{"formula": "Sr3Hf2O7", "sg": "I4/mmm", "case": "on the lattice of Sr3Ti2O7", "xc": "DFT-HSE06", "computed band gap [eV]": 5.6}
{"formula": "GaP", "sg": "P63/mmc", "xc": "TPSS", "computed band gap [eV]": 0.0, "experiment": "GaP (zincblende, F-43m): band gap = 2.25 eV (300 K)"}